Simulation summary

When an O atom (bonded to 1 In, 1 Ga and 1 Zn; 2.74 Å from the defect) at interstitial H (charge +1; as a hydroxyl; nearest metals In at 2.5 Å, In at 2.6 Å, In at 2.7 Å, Zn at 2.9 Å and Ga at 3.2 Å) in amorphous InGaZnO4 of low density (4.75 g/cm³) is calculated with LAK on r2SCAN geometries (remark: such values missed their lab check; a learned potential made the glass), the quadrupole coupling C_Q of ¹⁷O is 4.99 MHz.